Calculated properties

Formula; Space group; System; Theory; Result
AgGeAsO5; C2/c; neutral Ge vacancy, 32-atom cell, from the pure elements; r2SCAN; ΔEf 8.02 eV
Nb6O; C2/m; neutral Nb vacancy (site 2 of 2), 28-atom cell; r2SCAN; largest host-atom relaxation distance 0.106 Å